At the PBEsol level, monoclinic HgCd2STe2 (C2) shows a volume per atom of 27.1 Å3/atom.
At the WC level, tetragonal K4GaBr5 (I4) (+1% biaxial strain in the (001) plane) shows a volume per atom of 35.0 Å3/atom.
At the r²SCAN level, trigonal Al2PSb (P3m1) shows a volume per atom of 24.7 Å3/atom.
At the r2SCAN+D3(BJ) level, tetragonal In2SnS (I-42d) (on the lattice of In2SnSe) shows a calculated VBM–CBM gap of 0.00 eV.